First-principles data

crystal  space group  system  functional  remark  result
LiRbTe  P4/nmm  -  r2SCAN+rVV10  -  density 3.83 g/cm³; energy relative to competing phases -65 meV/atom; cohesive energy (E_coh) 2.90 eV atom⁻¹
WCdMg2N4  Pmn21  -  r2SCAN  -  E_form -0.8 eV atom⁻¹
Ti2CsTe3  P4/mmm  -  r2SCAN  the magnetic order is undecided  maximum magnetic moment on an individual atom 1.24 Bohr magnetons; volume magnetization μ0M 0.16 T; magnitude of the spin polarisation of the Fermi-level density of states 82 %; lowest energy among non-FM spin configurations, referenced to FM 1 meV per magnetic atom
ReVCl6  R3  transition: Néel  r2SCAN linear response, Monte Carlo  -  antiferromagnetic ordering temperature T_N from linear-response exchange parameters 219 K